PdSi (palladium monosilicide) [Pm-3m] was studied in SCAN (remark: doubtful: it includes the strain energy of another functional's geometry), where its formation enthalpy equals -0.3 eV per atom. As measured, PdSi (Pnma) has a formation enthalpy of -57.7 kJ/mol (298 K).
Within PBE0, InGa3Se4 [P3m1] is found to have a theoretical lowest direct bandgap of 2.053 eV.
GeWO5 [I4mm] was studied in r²SCAN, where its theoretical bandgap equals 2.2 eV.
Within PBE+D3, Al4PSb3 [Pmm2] (-1% biaxial strain in the (001) plane) is found to have a hole conductivity effective mass (directional harmonic mean) of 0.317 mₑ, an energy relative to the unstrained structure of 1.575 meV/atom and an average in-plane stress (tensile positive) of -0.940 GPa.
the zirconium tantalum cobalt silicide ZrTaCoSi2 [I-4m2] (-1% equibiaxial strain in (001)) was studied in PBEsol, where its D(E) averaged from about 0.2 eV below to about 0.2 eV above E_F equals 0.723 states/eV per atom, its spin polarisation in the vicinity of the Fermi level equals 0.30 % and its maximum local spin moment equals 1.083 Bohr magnetons.
Cu (copper) (+0.8% equibiaxial strain in (001)) was studied in CHGNet 0.3.0 (machine-learned potential), where its energy relative to the unstrained structure equals 0.369 meV/atom and its average in-plane stress (tensile positive) equals 0.599 GPa.
ordered Hf0.25Ti0.75O2 [C222] (under uniaxial strain of +2.25% in the [100] direction, other dimensions fixed) was studied in GFN1-xTB (tight binding) (remark: doubtful), where its hole conductivity effective mass (directional harmonic mean) equals 1.570 mₑ.
Ga3AlO6 [Cm] (+1% uniaxial strain along [010]) was studied in PBEsol, where its cell length a equals 12.13 angstrom, its b-axis length equals 3.055 angstrom, its c-axis length equals 5.769 angstrom, its ρ equals 5.310 g/cm^3, its average nearest-neighbor distance equals 1.838 angstrom and its min. Al–1NN distance equals 1.780 angstrom.
RbCdF3 [Pm-3m] (on the lattice of CsCdF3) was studied in PBE, where its ε(0) equals 20.
ordered Cd0.5Zn0.5S [R3m] (-1.5% equibiaxial strain in (10-10)) was studied in Stillinger-Weber (force field), where its min. optical phonon freq. at Γ (imag. as negative) equals 106.7 1/cm.
In4GaAlAs6 [P3m1] (+0.8% biaxial strain in the (0001) plane) was studied in LDA, where its cell length a equals 4.207 angstrom, its c-axis length equals 20.38 angstrom, its ρ equals 5.346 g/cm^3, its average nearest-neighbor distance equals 2.531 angstrom, its min. Al–1NN distance equals 2.438 angstrom and its maximum distance from Al to its first-shell neighbors equals 2.527 angstrom.
Within PBE, the niobium telluride Nb3Te4 [P6_3/m] (uniaxially strained by -1% along [1-100]) is found to have a theoretical bandgap of 0.0 eV. When unstrained Nb3Te4 (Nb3Te4 type, P63/m) is measured, the band gap is 0 eV (a metal, no gap).
Hf2Nb2CN3 [Pm] (+1.5% biaxial strain in the (001) plane) was studied in PET-OMat-S (machine-learned potential), where its energy relative to the unstrained structure equals 7.699 meV/atom and its average in-plane stress (tensile positive) equals 7.046 GPa.
Within r²SCAN, LaTaN2O [Fmmm] (+1% uniaxial strain along [010]) is found to have an energy relative to the unstrained structure of 1.198 meV/atom and an applied uniaxial stress (σ > 0 for tension) of 3.121 GPa.
Within PBEsol, the bismuth ruthenium iron oxide Bi2RuFeO6 [R3] (applied [1-100]–[0001] shear of +6.75%) is found to have an average nearest-neighbor distance of 2.058 angstrom, a min. Fe–1NN distance of 1.942 angstrom and a maximum distance from Fe to its first-shell neighbors of 2.231 angstrom.
Within PBE, Mn2OS [P-6m2] (under an applied pressure of 10 GPa) is found to have a D(E) averaged from about 0.2 eV below to about 0.2 eV above E_F of 0.697 states/eV per atom, a Fermi velocity averaged over the Fermi surface of 2.719 10⁵ m/s, a spin polarisation in the vicinity of the Fermi level of -15.66 % and a maximum local spin moment of 2.526 Bohr magnetons.